First-principles data

Si–O bond scission in aqueous Si(OH)F2-OSiH3, a molecular model of SiO2, by H2O with the aid of HF (3 further explicit waters, etchant at 1 mol/L, associative path) was studied in DLPNO-CCSD(T)/CBS//B3LYP-D4 plus ωB97M-V/SMD solvation (remark: this method missed its lab check), where its maximum Gibbs energy rise from the reactants or any minimum to a later transition state at 25 °C equals 65.1 kJ/mol and its log10 of the per-bond transition state theory rate in s⁻¹ at 25 °C in 1 M etchant equals 1.4.
Within harmonic transition-state theory on rev-vdW-DF2, the step in which adsorbed C2H5 and adsorbed O react to give adsorbed CH3CH and adsorbed OH on Pt(111) (remark: this method missed its lab check on barriers) is found to have a log10 of the forward reaction rate per site in s⁻¹ at unit coverages and 200 °C of 0.5, a log10 of the forward reaction rate per site in s⁻¹ at unit coverages and 300 °C of 2.6, a log10 of the forward reaction rate per site in s⁻¹ at unit coverages and 400 °C of 4.1 and a log₁₀(k_−1/s⁻¹), reverse step, per site with θ = 1 for each reacting adsorbate, T = 300 °C of 3.0.
Within transition-state theory with Eckart tunneling on PW6B95-D3(BJ)//ωB97X-D3(BJ), the gas-phase reaction Si(CH3)3(OCH3) + Si(CH3)(OSiH3)3 → Si(CH3)4 + Si(OCH3)(OSiH3)3 (second reactant: a molecular model of a methyl; surface modeled: a low-k organosilicate) (remark: not checked against measurements) is found to have a log10(k∞/cm³ molecule⁻¹ s⁻¹) at 100 °C of -49.2, a log10(k∞/cm³ molecule⁻¹ s⁻¹) at 200 °C of -42.7, a log10(k∞/cm³ molecule⁻¹ s⁻¹) at 300 °C of -38.3 and a log10(k∞/cm³ molecule⁻¹ s⁻¹) at 400 °C of -35.2.
An In atom (neighbours O at 2.12, 2.15, 2.18, 2.21 and 2.26 Å; H at 1.91 Å; nearest metal In at 3.23 Å; 1.91 Å from the defect) at an O vacancy holding one H (charge +1; as H on metal; the missing O was bonded to 4 In; nearest metals In at 1.9 Å, In at 2.2 Å, In at 2.3 Å, In at 2.5 Å and In at 3.7 Å) in In2O3 in the amorphous state was studied in HSE06 on r2SCAN geometries (remark: such values missed their lab check, which had only other elements; a learned potential made the glass), where its ¹¹⁵In quadrupole coupling C_Q (eQV_zz/h) equals 107 MHz and its quadrupolar asymmetry parameter ηQ equals 0.21.
the gas-phase dissociative ionization e⁻ + MoOBr4 → MoOBr3⁺ + Br + 2 e⁻ was studied in PBE0-D3(BJ)//ωB97X-D3(BJ) (remark: not checked against measurements), where its thermochemical reaction threshold ΔE(0 K) equals 9.72 eV.
Within B2GP-PLYP-D3(BJ)//ωB97X-D3(BJ), the gas-phase dissociative electron attachment e⁻ + AlH(OEt) → Al(OEt) + H⁻ (remark: not checked against measurements) is found to have a thermochemical reaction threshold ΔE(0 K) of 0.91 eV.
a freestanding (110)-oriented ZrO2 thin film 7 cation layers thick, cut from the ferroelectric orthorhombic Pca2_1 phase (polar axis c, bare) was studied in r2SCAN+rVV10 (remark: not checked against measurements), where its average cation Bader charge in cation layer 1 (counted from the surface with the higher vacuum level) equals 2.59 e, its average cation Bader charge in cation layer 2 (counted from the surface with the higher vacuum level) equals 2.66 e, its average cation Bader charge in cation layer 3 (counted from the surface with the higher vacuum level) equals 2.68 e, its average cation Bader charge in cation layer 4 (counted from the surface with the higher vacuum level) equals 2.68 e, its average cation Bader charge in cation layer 5 (counted from the surface with the higher vacuum level) equals 2.68 e and its average cation Bader charge in cation layer 6 (counted from the surface with the higher vacuum level) equals 2.67 e.
Within DFT (r2SCAN), H_i defect in amorphous In-Zn oxide, cation ratio In:Zn = 1:1 (remark: a learned potential made the glass; probably too shallow; leaves out levels buried in the valence band; some of its traps are shallow in r2SCAN, and may ionise in a larger cell) is found to have a SD over sites of the filled KS level of H, q = -1 of 0.18 eV.
Within r2SCAN-D4//ωB97X-D3(BJ), the gas-phase dissociative electron attachment e⁻ + Ru(PhEt)(dmbd) → Ru(PhEt)⁻ + dmbd (PhEt: ethylbenzene, dmbd: 2,3-dimethylbutadiene) (remark: not checked against measurements) is found to have a thermochemical reaction threshold ΔE(0 K) of 3.13 eV.
the gas-phase oxidative addition PtCl2(CO)2 + SiH2Cl2 → PtH(SiHCl2)Cl2(CO)2 was studied in ωB97X-D3(BJ), where its ΔS_rxn at 298 K and 1 bar equals -157.9 J/(mol K) and its vibrational zero-point term in ΔrH equals 1.9 kJ/mol.
Within HISS, oxygen vacancy in amorphous In–Ga–Zn–O (In:Ga:Zn = 5:1:3) (168-atom sample no. 4) (remark: a learned potential made the glass; not checked against measurements; corrected for the glass's own relaxation) is found to have a +2/0 transition level depth below the conduction band edge, from the global-minimum site of each charge state of -0.09 eV.
An O atom (neighbours Ga at 1.82 Å (which has 4 O), Ga at 1.84 Å (4 O), Zn at 2.12 Å (4 O); 2.24 Å from the defect) at an O vacancy (charge +2; the missing O was bonded to 1 Ga and 3 Zn; nearest metals Zn at 1.9 Å, Zn at 2.4 Å, Ga at 2.8 Å, Zn at 3.0 Å and Zn at 3.1 Å) in amorphous InGaZnO_x (In/Ga/Zn molar ratio 1/3/6) (1 eV broadening, energy scale calibrated to ZnO's measured peak) was studied in LAK with a full core hole on r2SCAN geometries (remark: not checked against measurements; a learned potential made the glass), where its peak absorption cross section at the oxygen K edge (1st peak out of 4) equals 0.90 Mb, its oxygen K-edge photoabsorption cross section at peak 2 of 4 equals 0.88 Mb, its O K-edge absorption cross section at the 3rd of 4 peaks equals 0.90 Mb and its photoabsorption cross-section σ at O K-edge peak 4 of 4 equals 0.42 Mb.